{"formula": "interstitial molecular O₂ in amorphous indium zinc oxide (In:Zn = 1:1)", "case": "charge -2, as a peroxide ion, with O bonded to In at 2.20 Å, Zn at 2.21 Å, and O bonded to In at 2.17 Å, In at 2.37 Å", "xc": "DFT (r2SCAN)", "remark": "a learned potential made the glass; in a larger cell the conduction band may take its electrons", "d(O–O) [Å]": 1.490, "largest harmonic vibrational wavenumber with only the defect atoms free to move [cm⁻¹]": 823, "⟨q_Bader⟩ of those O atoms [e]": -0.71}
{"formula": "an interstitial O2 molecule in amorphous In-Zn oxide (In:Zn = 1:2)", "case": "charge -1, as a superoxide ion, with O bonded to Zn at 2.03 Å, Zn at 2.27 Å, and O bonded to Zn at 2.15 Å, Zn at 2.37 Å", "xc": "DFT (r2SCAN)", "remark": "a learned potential made the glass", "d(O–O) [Å]": 1.339, "largest harmonic vibrational wavenumber with only the defect atoms free to move [cm⁻¹]": 1102, "⟨q_Bader⟩ of those O atoms [e]": -0.41}
{"formula": "interstitial molecular O₂ in amorphous indium zinc oxide (In:Zn = 2:1)", "case": "charge 0, as a triplet O2 molecule, with O bonded to no metal, and O bonded to In at 2.56 Å", "xc": "DFT (r2SCAN)", "remark": "a learned potential made the glass", "d(O–O) [Å]": 1.219, "largest harmonic vibrational wavenumber with only the defect atoms free to move [cm⁻¹]": 1450, "⟨q_Bader⟩ of those O atoms [e]": -0.12}
{"formula": "peroxo species hosting self-trapped holes (charge state +2) in amorphous In-Ga-Zn-O (cation composition 3:1:1)", "case": "charge +2, as a peroxide ion, with O bonded to Zn at 2.02 Å, In at 2.24 Å, and O bonded to Zn at 2.08 Å, Zn at 2.08 Å, In at 2.18 Å", "xc": "DFT (r2SCAN)", "remark": "a learned potential made the glass; the holes would rather be in the valence band", "d(O–O) [Å]": 1.489, "largest harmonic vibrational wavenumber with only the defect atoms free to move [cm⁻¹]": 856, "⟨q_Bader⟩ of those O atoms [e]": -0.70}
{"formula": "interstitial molecular O₂ in amorphous indium gallium oxide (In:Ga = 3:1)", "case": "charge -2, as a peroxide ion, with O bonded to In at 2.14 Å, In at 2.20 Å, and O bonded to In at 2.14 Å, In at 2.31 Å", "xc": "DFT (r2SCAN)", "remark": "a learned potential made the glass", "d(O–O) [Å]": 1.474, "largest harmonic vibrational wavenumber with only the defect atoms free to move [cm⁻¹]": 905, "⟨q_Bader⟩ of those O atoms [e]": -0.70}
{"formula": "interstitial O₂ in a-In₂O₃", "case": "charge -1, as a superoxide ion, with O bonded to no metal, and O bonded to In at 2.27 Å, In at 2.46 Å", "xc": "DFT (r2SCAN)", "remark": "a learned potential made the glass; in a larger cell the conduction band may take its electrons", "d(O–O) [Å]": 1.330, "largest harmonic vibrational wavenumber with only the defect atoms free to move [cm⁻¹]": 1160, "⟨q_Bader⟩ of those O atoms [e]": -0.40}
{"formula": "interstitial O₂ in a-InGaZnO with In:Ga:Zn = 2:1:1", "case": "charge 0, as a triplet O2 molecule, with O bonded to no metal, and O bonded to Zn at 2.49 Å", "xc": "DFT (r2SCAN)", "remark": "a learned potential made the glass", "d(O–O) [Å]": 1.219, "largest harmonic vibrational wavenumber with only the defect atoms free to move [cm⁻¹]": 1482, "⟨q_Bader⟩ of those O atoms [e]": -0.08}
{"formula": "interstitial O in amorphous In-Ga-Zn oxide (In:Ga:Zn = 1:2:1)", "case": "charge 0, as a peroxide ion, with O bonded to Zn at 2.04 Å, Zn at 2.04 Å, Zn at 2.05 Å, and O bonded to Ga at 2.01 Å, In at 2.20 Å", "xc": "DFT (r2SCAN)", "remark": "a learned potential made the glass", "d(O–O) [Å]": 1.472, "largest harmonic vibrational wavenumber with only the defect atoms free to move [cm⁻¹]": 898, "⟨q_Bader⟩ of those O atoms [e]": -0.70}
{"formula": "peroxo species hosting self-trapped holes (charge state +2) in amorphous In-Ga-Zn-O (cation composition 10:1:1)", "case": "charge +2, as a peroxide ion, with O bonded to In at 2.17 Å, In at 2.25 Å, and O bonded to In at 2.27 Å, In at 2.36 Å, In at 2.38 Å", "xc": "DFT (r2SCAN)", "remark": "a learned potential made the glass", "d(O–O) [Å]": 1.478, "largest harmonic vibrational wavenumber with only the defect atoms free to move [cm⁻¹]": 878, "⟨q_Bader⟩ of those O atoms [e]": -0.71}
{"formula": "interstitial O₂ in a-InGaZnO with In:Ga:Zn = 2:1:3", "case": "charge -2, as a peroxide ion, with O bonded to Zn at 1.99 Å, Zn at 2.05 Å, and O bonded to Zn at 2.07 Å, Zn at 2.11 Å, In at 2.20 Å", "xc": "DFT (r2SCAN)", "remark": "a learned potential made the glass", "d(O–O) [Å]": 1.484, "largest harmonic vibrational wavenumber with only the defect atoms free to move [cm⁻¹]": 863, "⟨q_Bader⟩ of those O atoms [e]": -0.71}
{"formula": "amorphous indium gallium zinc oxide (In:Ga:Zn = 1:1:2 in atomic ratio) with interstitial oxygen", "case": "charge 0, as a peroxide ion, with O bonded to Ga at 1.96 Å, Zn at 2.06 Å, and O bonded to Ga at 1.88 Å, Zn at 1.93 Å", "xc": "DFT (r2SCAN)", "remark": "a learned potential made the glass; the holes would rather be in the valence band", "d(O–O) [Å]": 1.479, "largest harmonic vibrational wavenumber with only the defect atoms free to move [cm⁻¹]": 872, "⟨q_Bader⟩ of those O atoms [e]": -0.70}
{"formula": "oxygen interstitial defect in a-In-Ga-O, In/Ga = 1/2", "case": "charge 0, as a peroxide ion, with O bonded to Ga at 1.90 Å, Ga at 2.05 Å, and O bonded to Ga at 1.97 Å, Ga at 2.01 Å", "xc": "DFT (r2SCAN)", "remark": "a learned potential made the glass", "d(O–O) [Å]": 1.469, "largest harmonic vibrational wavenumber with only the defect atoms free to move [cm⁻¹]": 888, "⟨q_Bader⟩ of those O atoms [e]": -0.70}